Compound & Case & Functional & Remark & Lowest principal elastic dipole moment at charge -2 and E$_F$ = E$_v$ (positive sign: defect expands the lattice) [eV] & Middle eigenvalue of the elastic dipole tensor, charge state -2, E$_F$ at the valence band maximum (positive for lattice expansion) [eV] & Largest eigenvalue of the defect force-dipole tensor at charge -2, with the Fermi level at the valence band edge (positive when the defect expands the lattice) [eV] \\
\hline
ferroelectric orthorhombic HfO$_2$ & Si substituting for Hf next to Ti substituting for Hf, ground-state structure at each charge state q & DD-r²SCAN & the spin is unsure; not checked against measurements & 1.5 & 5.8 & 9.7 \\